crystal & space group & functional & E$_{f}$ [eV per atom] \\
\hline
HfPu$_{3}$Rb$_{4}$S$_{8}$ & R-3m & r2SCAN+rVV10 & -1.88 \\